DFT results

monoclinic zirconium(IV) oxide, Ni substituting for Zr (Ni(Zr)), net spin 1 μB at charge +1 and 2 μB at charge 0 by HISS (remark: the same atoms are lower as another defect) -> configuration coordinate displacement ΔQ for the +1/0 transition 2.08 amu^½ Å, maximum atomic displacement between charge states +1 and 0 0.28 Å
beta-gallium sesquioxide (C2/m, No. 12), Ca substituting for Ga (Ca(Ga)), on the Ga site with 6 O neighbours at a mean 2.00 Å, net spin 1 μB at charge 0 and 0 μB at charge -1 by HSE06 hybrid DFT -> configuration coordinate displacement ΔQ for the 0/-1 transition 2.79 amu^½ Å, maximum atomic displacement between charge states 0 and -1 0.23 Å
cubic yttrium sesquioxide, vanadium substituting for Y, on the Y site with 6 O neighbours at a mean 2.28 Å, net spin 0 μB at charge +2 and 1 μB at charge +1 by HSE06 hybrid DFT -> configuration coordinate displacement ΔQ for the +2/+1 transition 3.21 amu^½ Å, maximum atomic displacement between charge states +2 and +1 0.22 Å
ordered Hf0.5Zr0.5O2 (Pc, No. 7), N interstitial (N(i)), net spin 0 μB at charge -1 and 1 μB at charge -2 by r2SCAN meta-GGA (remark: one charge is never the lowest (negative U)) -> configuration coordinate displacement ΔQ for the -1/-2 transition 3.53 amu^½ Å, maximum atomic displacement between charge states -1 and -2 0.42 Å
interstitial O near the interface of amorphous HfO2 on monolayer WS2, 0.3 Å into the monolayer WS2 from interface 1, bonded to 3 Hf at charge +1, bonded to 3 Hf at charge -2 by HSE06+D3(BJ) (remark: one site in one model; one charge is only metastable; includes a wider rearrangement of the stack; the defect moves or rebonds away from this site; not converged with the cell's size; its depth differs with its charge; this method missed its lab check; includes rebonding) -> configuration coordinate displacement ΔQ for the 0/-1 transition 15.4 amu^½ Å
InGaZnO4 (P2/m), Al on Zn's site next to a vacancy of In, with its cations ordered, on the In site with 6 O neighbours at a mean 2.19 Å, net spin 1 μB at charge -1 and 0 μB at charge -2 by HSE06 hybrid DFT -> configuration coordinate displacement ΔQ for the -1/-2 transition 2.94 amu^½ Å, maximum atomic displacement between charge states -1 and -2 0.19 Å
gallium monophosphide (GaP), Mn substituting for Ga (Mn(Ga)), net spin 4 μB at charge 0 and 5 μB at charge -1 by DD-r2SCAN -> configuration coordinate displacement ΔQ for the 0/-1 transition 1.24 amu^½ Å, maximum atomic displacement between charge states 0 and -1 0.05 Å
aluminium nitride (AlN), Fe substituting for Al (Fe(Al)), net spin 4 μB at charge +1 and 5 μB at charge 0 by r2SCAN meta-GGA -> configuration coordinate displacement ΔQ for the +1/0 transition 0.89 amu^½ Å, maximum atomic displacement between charge states +1 and 0 0.12 Å
H interstitial close to the Si(001)/Al2O3 interface, 0.0 Å into the amorphous Al2O3 from interface 2, the lower (001) face of Si against Al2O3, bonded to 1 Si at charge +1, bonded to 1 Si at charge -1 by HSE06 hybrid DFT (remark: one site in one model; one charge is only metastable; its rebonding leaves an atom further out short of a bond; this method missed its lab check; includes rebonding) -> configuration coordinate displacement ΔQ for the 0/-1 transition 10.3 amu^½ Å
a C vacancy near the interface of SiO2 on 4H-SiC(1-100), 1.2 Å into the 4H-SiC from interface 2, at a site bonded to 4 Si by HSE06 hybrid DFT (remark: one site in one model; the carrier is trapped on other atoms nearby; involves a charge that breaks a bond of the interface's own; this method missed its lab check; includes rebonding) -> configuration coordinate displacement ΔQ for the 0/-2 transition 14.4 amu^½ Å
N on O's site near the interface of Al2SiO5 on GaN(0001), 0.8 Å into the amorphous Al2SiO5 from interface 1, the Ga face, (0001), of GaN against Al2SiO5, at a site bonded to 2 Al + 1 Ga by HSE06 hybrid DFT (remark: one site in one model; a metastable level; not converged with the cell's size; this method missed its lab check; includes rebonding) -> configuration coordinate displacement ΔQ for the +1/0 transition 11.3 amu^½ Å
alpha-aluminum(III) oxide, Mo substituting for Al (Mo(Al)), net spin 1 μB at charge +2 and 2 μB at charge +1 by HSE06 hybrid DFT -> configuration coordinate displacement ΔQ for the +2/+1 transition 1.16 amu^½ Å, maximum atomic displacement between charge states +2 and +1 0.13 Å